Task: estimate the r²SCAN result for rhombohedral (R3m) InGaZnO₄ in which 6.25% of the Zn is replaced by Pb ([Pb] = 7.7×10²⁰ cm⁻³) (non-SOC calculation, crystal with distinct Ga and Zn layers, ordered array of charge-neutral dopants, local symmetry C_s, undoped lattice constants from r2SCAN) (remark: not checked against measurements).
Answer: calculated mean energy of the Pb s level in the gap above the valence band edge 1.23 eV, calculated Pb s gap-state band bottom, measured from the valence-band maximum 1.19 eV, calculated maximum energy of the Pb s-like band in the gap above the valence band edge 1.26 eV, electron filling of the in-gap Pb s impurity band 100 % and percentage of the Pb s defect level within the gap projected onto Pb 27 %

Q: What does LAK on r2SCAN geometries give for Pb-doped InGaZnO₄ (R3m, 25% of Zn sites substituted, 3.1×10²¹ cm⁻³) (non-SOC calculation, crystal with distinct Ga and Zn layers, ordered array of charge-neutral dopants, local symmetry C_s, undoped lattice constants from r2SCAN) (remark: not checked against measurements; the host is distorted throughout the cell)?
A: The calculated mean energy of the Pb s level in the gap above the valence band edge is 1.62 eV, the calculated Pb s gap-state band bottom, measured from the valence-band maximum is 1.10 eV, the calculated maximum energy of the Pb s-like band in the gap above the valence band edge is 1.80 eV, the electron filling of the in-gap Pb s impurity band is 100 % and the percentage of the Pb s defect level within the gap projected onto Pb is 30 %.